DFT-r2SCAN gives Ca2O7SY4 (R3m, rhombohedral) (with the lattice vectors of Ca2In4SO7) a min. optical phonon freq. at Γ (imag. as negative) of 50.03 cm⁻¹, a ⟨ε∞⟩ of 3.900, a static refractive index n(0) averaged over directions of 1.975 and an extraordinary minus ordinary refractive index of 0.017.

DFT-PBEsol predicts that Mg4Se3Te (Cm, monoclinic) (-1% [010] uniaxial strain) has a min. optical phonon freq. at Γ (imag. as negative) of 43.16 cm⁻¹, a ⟨ε∞⟩ of 5.006 and a static refractive index n(0) averaged over directions of 2.237.